## Ag₄Ga₄Se₃S₅ (P1, No. 1)
LAK results
remark: doubtful: it includes the strain energy of another functional's geometry
energy of mixing from AgGaS2 and AgGaSe2 in the Pna21 structure: 6.319 meV/atom